Calculated properties

NbWO<sub>4</sub> [Cmmm], (001) biaxial strain, ε = +2% by DFT-PBE -> lowest optical phonon at the zone centre (negative if imaginary) 148.9 cm⁻¹
Sr<sub>2</sub>TiMnO<sub>6</sub> [P4/mmm], at p = 8 GPa by DFT-PBEsol (remark: not the ground state) -> change in volume -3.870 %
Hg2MgZnS4 [P3m1], P3m1 order with 30% unlike pairs by DFT-PBEsol -> computed band gap 0.39 eV
Ba<sub>4</sub>PbZr<sub>5</sub>O<sub>15</sub> [Cmmm] by DFT-PBE -> density 6.423 g/cm³, mean distance to the nearest neighbour 2.281 Å, lattice constant a 5.967 Å, lattice constant b 29.82 Å, lattice constant c 4.220 Å, mean distance from the Pb site to its 12 nearest neighbours 2.982 Å
Fe<sub>2</sub>PtNi [P2/m], [010] axis strained uniaxially by +3% by DFT (LDA) -> net magnetic moment 1.57 μB/atom
PtMn [P4/mmm], +2% uniaxial strain along [001] by PET-OMat-S (machine-learned potential) (remark: doubtful: it relaxed to a cell whose proportions differ from the given one's by over 8%) -> energy relative to the unstrained cell 2.153 meV/atom, uniaxial stress, positive in tension 2.340 GPa
L10 PtPd, (001) biaxial strain, ε = -0.5% by EAM (force field) -> lowest optical phonon at the zone centre (negative if imaginary) 122.2 cm⁻¹
In2GaAlN4 [P3m1], at 9 GPa by DFT (LDA) -> computed band gap 0.71 eV
rocksalt BaS, [110] axis strained uniaxially by +2% by DFT (r2SCAN) -> lowest optical phonon at the zone centre (negative if imaginary) 140.1 cm⁻¹
rocksalt LaTe by r2SCAN+rVV10 -> density of states within about 0.2 eV of the Fermi level 0.681 states/eV per atom, mean Fermi velocity 6.616 10⁵ m/s
Mg<sub>2</sub>CdZnSe<sub>4</sub> [Pm], [100] axis strained uniaxially by -2% by PET-MAD-S 1.6 (machine-learned potential) -> volume 25.8 Å³/atom
Si<sub>3</sub>C<sub>2</sub>Sn [P3m1], at p = 8 GPa by r2SCAN+rVV10 (remark: doubtful: the k-mesh, or the interpolation on it, may be too coarse) -> density of states within about 0.2 eV of the Fermi level 0.249 states/eV per atom
Mg<sub>2</sub>SnSiP<sub>4</sub> [I-4] by SCAN -> computed smallest direct gap 1.950 eV
Sr2NiVO6 [P4/mmm] by PET-OMat-S (machine-learned potential) -> elastic constant C44 83.57 GPa, Poisson's ratio (Hill average) 0.244, longitudinal speed of sound in a polycrystal 6.676 km/s, transverse speed of sound in a polycrystal 3.885 km/s, elastic Debye temperature 562.1 K
GaAlNP [Pmc2<sub>1</sub>], (001) biaxial strain, ε = -1.5% by DFT-PBEsol -> longest distance from Al to its first shell of neighbours 1.897 Å, strain normal to the (001) plane 0.750 %
SnSi5C6 [P3m1], at 3 GPa by PET-OMat-S (machine-learned potential) -> volume 11.2 Å³/atom